Simulation summary

Formula & Symmetry & System & Method & Remark & Result \\
\hline
amorphous multicomponent oxide with In, Ga and Zn cations in a mole ratio of 3:1:1 & - & In atom (bonded to 6 O; to 5 O without the defect; 3.31 Å from the defect) at an O vacancy (charge +2; the missing O was bonded to 3 In and 1 Ga; nearest metals Ga at 2.1 Å, In at 2.5 Å, In at 2.5 Å, In at 2.7 Å and In at 3.3 Å) & LAK on r2SCAN geometries & such values missed their lab check, which had only other elements; a learned potential made the glass & ¹¹⁵In quadrupolar coupling constant C_Q 256 MHz \\
adsorbed I atoms on the Si-terminated RhSi(011) facet, MnP prototype, axis order b < a < c & - & lateral cell area: 1.58 nm² & r2SCAN+rVV10//rev-vdW-DF2 & not checked against measurements; lies above a mixture of thinner and denser layers in rev-vdW-DF2 & E$_{form}$ per adsorbate (mean, 8.2 nm⁻², I2(g) reference) -1.29 eV; E$_{form}$ per adsorbate (mean, 8.8 nm⁻², I2(g) reference) -1.20 eV \\
LuNiSi$_2$ & Cmcm, orthorhombic & r2SCAN cell and atomic positions, with b > c > a & HSE06 & - & ⟨v$_F$⟩ 8.36 ×10⁵ m/s \\
tungsten disulphide (WS$_2$) & - & knocked-on sulfur atom, 2H polytype, bonded to 3 W, 150-atom cell at 0 K, at r2SCAN+rVV10's lattice, kicked about 3° off the line of one of its bonds, towards that neighbour, 3° from pointing at a bonded neighbour, 47° from the c axis, on a line that passes 0.1 Å from the W atom 2.4 Å ahead, one trajectory after a recoil of 17.2 eV & r2SCAN molecular dynamics & - & potential energy increase ΔU with respect to the ideal lattice after 39.31 fs 6.26 eV; potential energy increase ΔU with respect to the ideal lattice after 58.34 fs 11.25 eV; potential energy increase ΔU with respect to the ideal lattice after 87.39 fs 13.68 eV; potential energy increase ΔU with respect to the ideal lattice after 135.16 fs 14.56 eV; potential energy increase ΔU with respect to the ideal lattice after 201.01 fs 13.29 eV; potential energy increase ΔU with respect to the ideal lattice after 296.56 fs 13.21 eV \\
monoclinic hafnia & - & Cr in an interstitial position & r2SCAN & - & Q$_{Bader}$(Cr), q = +5 2.08 e; Q$_{Bader}$(Cr), q = +4 1.93 e; Q$_{Bader}$(Cr), q = +3 1.74 e; Q$_{Bader}$(Cr), q = +2 1.37 e; Q$_{Bader}$(Cr), q = +1 1.06 e; Q$_{Bader}$(Cr), q = 0 0.81 e \\
4-formula-unit SrTiO$_3$ perovskite supercell with 1 Zr substituted for Ti & - & (001)-oriented film under +2% biaxial strain, space group P1, pseudocubic setting with a ≤ b & PBEsol & the same calculation in PBEsol on the r2SCAN+rVV10 structure missed its lab check; for one orientation of the dopants & ion-clamped dielectric constant in the a direction 5.33; ion-clamped dielectric constant along b 5.32; c-axis electronic dielectric constant 5.51 \\
Gd-doped wurtzite AlN with Gd on 16.7% of cation sites & - & (0001) film, +1% epitaxial strain, one Al$_{40}$Gd$_8$N$_{48}$ SQS supercell & r2SCAN+rVV10 & - & unit-cell volume per cation site 23.31 Å3; c-to-a ratio 1.554; average internal parameter u 0.3887; σ$_{in}$-plane, mean (+ tensile, − compressive) 3.5 GPa \\
gas-phase electron-impact dissociative ionization Ag(OH) + e⁻ → OH⁺ + Ag + 2e⁻ & - & - & B2GP-PLYP-D3(BJ)//ωB97X-D3(BJ) & not checked against measurements & thermochemical threshold at 0 K 15.23 eV \\
zinc-blende gallium(III) arsenide & - & Gd incorporated on the Ga sublattice, neutral point defects, number density 1·10²⁰ cm⁻³ & HSE06 (partly with r2SCAN force constants) + T-matrix and Boltzmann transport & the same calculation in r2SCAN missed its lab check; from a small supercell, whose images affect the defect strongly & average mass-only phonon-defect scattering rate at 0.5 THz 0.018 ns⁻¹; average mass-only phonon-defect scattering rate at 1 THz 0.42 ns⁻¹; average mass-only phonon-defect scattering rate at 1.5 THz 5.8 ns⁻¹; average mass-only phonon-defect scattering rate at 2 THz 48 ns⁻¹; average mass-only phonon-defect scattering rate at 3 THz 19 ns⁻¹; average mass-only phonon-defect scattering rate at 4 THz 4.9 ns⁻¹ \\
A-lanthana & - & H in an interstitial position, total magnetic moment 0 μB for q = +1 and 1 μB for q = 0 & r2SCAN & one charge is never the lowest (negative U); from an extrapolated curve; such barriers missed their lab check, and real ones can be far lower & classical barrier to electron trapping by the defect in charge state +1, from configuration-coordinate curves 0.10 eV; Marcus-theory energy barrier to electron capture, initial charge +1 0.11 eV \\
elementary step *H$_2$ → 2 *H on Ru(10-15) in the presence of 2.4 adsorbed EtCp per nm² & - & lateral cell area: 1.69 nm² & optB88-vdW//rev-vdW-DF2 & the same calculation in rev-vdW-DF2 missed its lab check on clean surfaces' barriers; it may split as it lands & energy barrier for the surface reaction from the adsorbed initial state 0.07 eV \\
gas-phase reaction BF2Cl → BF2 + Cl & - & - & a collision-limit estimate on ωB97M(2)//PBE0-D3(BJ) & not checked against measurements & log10 of the upper limit to the high-pressure-limit rate constant (s⁻¹) at 200 °C -39.3; log10 of the upper limit to the high-pressure-limit rate constant (s⁻¹) at 300 °C -29.5; log10 of the upper limit to the high-pressure-limit rate constant (s⁻¹) at 400 °C -22.6 \\